First-principles data

Within DFT (PBEsol), MgCu₄Te₂Se₃ [P1, triclinic] is found to have a density of electronic states g(E) within roughly 0.2 eV on either side of the Fermi level of 0.667 states/eV per atom.